RPBE//rev-vdW-DF2 predicts that the reaction Ru(Me-amd)2(CO)2(g) + 2 N2H4(g) → Ru(s) + 8 HCN(g) + 2 CO(g) + 9 H2(g) (Me-amd: N,N'-dimethylacetamidinate) (remark: this method missed its lab check, putting depositions too far uphill) has an electronic energy of reaction of 11.77 eV, a reaction Gibbs energy at 200 °C with all gaseous species at partial pressures of 1 bar of -1.47 eV, a reaction Gibbs energy at 300 °C with all gaseous species at partial pressures of 1 bar of -3.67 eV and a reaction Gibbs energy at 400 °C with all gaseous species at partial pressures of 1 bar of -5.89 eV. rev-vdW-DF2 predicts that the reaction [RhCl(PF3)2]2(g) → 2 Rh(s) + 4 PF3(g) + Cl2(g) (remark: this method missed its lab check, putting depositions too far uphill) has an electronic energy of reaction of 3.83 eV, a reaction Gibbs energy at 200 °C with all gaseous species at partial pressures of 1 bar of 0.51 eV, a reaction Gibbs energy at 300 °C with all gaseous species at partial pressures of 1 bar of -0.11 eV and a reaction Gibbs energy at 400 °C with all gaseous species at partial pressures of 1 bar of -0.72 eV. optB88-vdW//rev-vdW-DF2 gives the reaction 2 MoO2Br2(g) + SiH(CH3)3(g) → Mo(s) + MoOBr2(g) + SiBr2(g) + 3 CO(g) + 5 H2(g) (remark: this method missed its lab check, putting depositions too far uphill) an electronic energy of reaction of 9.52 eV, a reaction Gibbs energy at 200 °C with all gaseous species at partial pressures of 1 bar of 3.97 eV, a reaction Gibbs energy at 300 °C with all gaseous species at partial pressures of 1 bar of 3.03 eV and a reaction Gibbs energy at 400 °C with all gaseous species at partial pressures of 1 bar of 2.08 eV. r2SCAN+rVV10//rev-vdW-DF2 predicts that the reaction Ir(Me-amd)(CO)2(g) → Ir(s) + CH3NC(CH3)NCH2(g) + 2 CO(g) + 1/2 H2(g) (Me-amd: N,N'-dimethylacetamidinate) (remark: this method missed its lab check, putting depositions too far uphill) has an electronic energy of reaction of 2.72 eV, a reaction Gibbs energy at 200 °C with all gaseous species at partial pressures of 1 bar of 0.80 eV, a reaction Gibbs energy at 300 °C with all gaseous species at partial pressures of 1 bar of 0.46 eV and a reaction Gibbs energy at 400 °C with all gaseous species at partial pressures of 1 bar of 0.12 eV. rev-vdW-DF2 predicts that the reaction Ni(iPr-dad)2(g) + 2 SiH3N(CH3)2(g) → NiSi2(s) + 4 CH3C(CH2)NH2(g) + 2 CH3NCH2(g) + 2 C2H4(g) + 2 H2(g) (iPr-dad: 1,4-diisopropyl-1,4-diazabutadiene) (remark: this method missed its lab check, putting depositions too far uphill) has an electronic energy of reaction of 3.46 eV, a reaction Gibbs energy at 200 °C with all gaseous species at partial pressures of 1 bar of -2.35 eV, a reaction Gibbs energy at 300 °C with all gaseous species at partial pressures of 1 bar of -3.47 eV and a reaction Gibbs energy at 400 °C with all gaseous species at partial pressures of 1 bar of -4.60 eV.